DFT results

formula  system  functional  remark  result
amorphous In-Ga mixed oxide with a molar In-to-Ga ratio of 3:1  O atom (bonded to 4 In; 3.14 Å from the defect) at an O vacancy holding two H (charge +2; as one H on metal and a hydroxyl; the missing O was bonded to 4 In; nearest metals In at 2.2 Å, In at 2.2 Å, In at 2.2 Å, In at 2.7 Å and In at 3.8 Å)  r2SCAN  such values missed their lab check; a learned potential made the glass; the sign means little, as η is near 1  electric quadrupole coupling constant C_Q of the O-17 nucleus 1.88 MHz; ηQ 0.90
amorphous Ga-Zn mixed oxide with a molar Ga-to-Zn ratio of 5:1  O atom (bonded to 3 Ga; 2.45 Å from the defect) at an O vacancy (charge +2; the missing O was bonded to 3 Ga; nearest metals Ga at 1.8 Å, Ga at 1.9 Å, Ga at 2.6 Å, Ga at 3.2 Å and Ga at 3.3 Å)  LAK on r2SCAN geometries  such values missed their lab check; a learned potential made the glass; includes a lasting rearrangement of the glass  electric quadrupole coupling constant C_Q of the O-17 nucleus 6.27 MHz
amorphous In-Ga mixed oxide with a molar In-to-Ga ratio of 1:2  O atom (bonded to 3 Ga; 3.79 Å from the defect) at interstitial H (charge -1; as H on metal; nearest metals Ga at 1.8 Å, In at 2.0 Å, In at 2.1 Å, Ga at 3.0 Å and Ga at 3.6 Å)  HSE06 on r2SCAN geometries  such values missed their lab check; a learned potential made the glass; usually not the lowest form at this charge  electric quadrupole coupling constant C_Q of the O-17 nucleus 4.96 MHz
amorphous Ga2O3  O atom (bonded to 3 Ga; 2.90 Å from the defect) at interstitial H (charge -1; as H on metal; nearest metals Ga at 1.6 Å, Ga at 1.8 Å, Ga at 2.8 Å, Ga at 2.8 Å and Ga at 3.0 Å)  HSE06 on r2SCAN geometries  such values missed their lab check; a learned potential made the glass; usually not the lowest form at this charge; includes a lasting rearrangement of the glass  electric quadrupole coupling constant C_Q of the O-17 nucleus 6.20 MHz
amorphous Ga-Zn mixed oxide with a molar Ga-to-Zn ratio of 1:1  O atom (bonded to 1 Ga and 3 Zn at 1.90 to 1.98 Å), melt-quench model no. 6, without defects  HSE06 on r2SCAN geometries  such values missed their lab check; a learned potential made the glass  electric quadrupole coupling constant C_Q of the O-17 nucleus 2.82 MHz
amorphous In-Ga mixed oxide with a molar In-to-Ga ratio of 2:1  O atom (bonded to 2 In and 1 Ga; 3.81 Å from the defect) at an O vacancy holding one H (charge +1; as H on metal; the missing O was bonded to 2 In and 1 Ga; nearest metals In at 1.9 Å, Ga at 2.0 Å, In at 2.5 Å, In at 3.4 Å and In at 3.4 Å)  r2SCAN  such values missed their lab check; a learned potential made the glass  electric quadrupole coupling constant C_Q of the O-17 nucleus 3.11 MHz; ηQ 0.49
amorphous In-Zn oxide (In:Zn = 2:1)  O atom (bonded to 4 In; 2.81 Å from the defect) at interstitial H (charge -1; as a hydroxyl; nearest metals Zn at 2.4 Å, In at 2.6 Å, In at 2.7 Å, Zn at 2.8 Å and In at 2.9 Å)  LAK on r2SCAN geometries  such values missed their lab check; a learned potential made the glass; it may ionize in a larger cell; metals trap two of the electrons, and in HSE06 such forms are almost never as stable as charge +1; includes a lasting rearrangement of the glass  electric quadrupole coupling constant C_Q of the O-17 nucleus -0.65 MHz
amorphous mixed oxide of indium, gallium and zinc in the atomic proportions 2:3:1  O atom (bonded to 1 In and 2 Ga; 3.72 Å from the defect) at interstitial H (charge -1; as H on metal; nearest metals Ga at 1.5 Å, Ga at 2.5 Å, Ga at 2.7 Å, In at 2.9 Å and In at 3.2 Å)  HSE06 on r2SCAN geometries  such values missed their lab check; a learned potential made the glass; usually not the lowest form at this charge  electric quadrupole coupling constant C_Q of the O-17 nucleus 5.88 MHz
amorphous mixed oxide of indium, gallium and zinc in the atomic proportions 2:1:3  O atom (bonded to 2 In, 1 Ga and 1 Zn at 1.98 to 2.22 Å), melt-quench model no. 3, without defects  HSE06 on r2SCAN geometries  such values missed their lab check; a learned potential made the glass  electric quadrupole coupling constant C_Q of the O-17 nucleus 4.11 MHz
amorphous In-Zn oxide (In:Zn = 1:5)  O atom (bonded to 1 In and 3 Zn at 1.95 to 2.16 Å), defect-free, quenched sample 3  r2SCAN  such values missed their lab check; a learned potential made the glass  electric quadrupole coupling constant C_Q of the O-17 nucleus 1.28 MHz; ηQ 0.85
amorphous Ga-Zn mixed oxide with a molar Ga-to-Zn ratio of 1:2  O atom (bonded to 2 Ga and 1 Zn at 1.87 to 1.90 Å), melt-quench model no. 5, without defects  r2SCAN  such values missed their lab check; a learned potential made the glass  electric quadrupole coupling constant C_Q of the O-17 nucleus 4.56 MHz; ηQ 0.28
amorphous mixed oxide of indium, gallium and zinc in the atomic proportions 1:1:2  O atom (bonded to 2 Ga and 1 Zn; 2.91 Å from the defect) at interstitial H (charge -1; as a hydroxyl; nearest metals Zn at 2.4 Å, Zn at 2.5 Å, Zn at 2.5 Å, Ga at 2.5 Å and Zn at 2.9 Å)  HSE06 on r2SCAN geometries  such values missed their lab check; a learned potential made the glass; it may ionize in a larger cell; metals trap two of the electrons, and in HSE06 such forms are almost never as stable as charge +1  electric quadrupole coupling constant C_Q of the O-17 nucleus 5.66 MHz